Computed values

Task: estimate the r2SCAN on HSE06 geometries result for In on Ga's site next to a vacancy of N in wurtzite GaN (P63mc) (charge 0, spin 1/2, about Cs symmetry, nucleus: Ga with 3 N at 1.95 Å, with the most spin).
Answer: ⁶⁹Ga quadrupole coupling constant 24.2 MHz and ∫(ρ↑ − ρ↓) dV over the atom's Voronoi cell 0.238 electrons